DFT results

formula	space group	theory	maximum local spin magnetic moment μ$_{spin}$ within a sphere [Bohr magnetons]
nickel vanadium oxide NiV$_3$O$_8$	No. 5	r2SCAN+U	1.65
Ta-Mo-Fe compound Ta$_6$Mo$_5$Fe	No. 71	r2SCAN	1.64